Calculated properties

triclinic Mo3MgS4 (P-1), Sc_Mg center, sublattice concentration 1/4
functional: r2SCAN
calculated widest gap near the Fermi level: 0.961 eV
calculated gap between filled and empty levels: 0.037 eV